{"formula": "Mg2GeSe4", "sg": "Pnma", "xc": "DFT-r2SCAN", "energy of the cheapest swap of two unlike atoms [eV]": 1.90}